Crystal  Space group  Functional  Lowest optical phonon at the zone centre (negative if imaginary) [cm⁻¹]
silver indium gallium telluride (Ag2InGaTe4)  I-42m, No. 121  PET-OMAD-S (machine-learned potential)  41.62
intermetallic MgLuCu2  Cmcm, No. 63  MACE-MPA-0 (machine-learned potential)  49.66